Calculated properties

crystal  system  theory  remark  Q$_{Bader}$/A of the lower Ir [e/nm²]  net Bader charge of the Ru normalized to interface area [e/nm²]  net sheet charge density of the upper Ir (Bader partitioning) [e/nm²]
face-centred cubic Ir(111) contact with a 7-atomic-layer hexagonal close-packed Ru(0001) interlayer  listed from the bottom up, strained by up to 0.4%, close-packed rows parallel, the two leads twinned  r²SCAN  an idealized interface  -1.9  3.7  -1.9